DFT results

| crystal | theory | remark | thermochemical threshold at 0 K [eV] |
|---|---|---|---|
| the gas-phase dissociative electron attachment e⁻ + Si(GeH3)(OMe)3 → Si(GeH3)(OMe)2 + OCH3⁻ | B2GP-PLYP-D3(BJ)//ωB97X-D3(BJ) | not checked against measurements | 3.55 |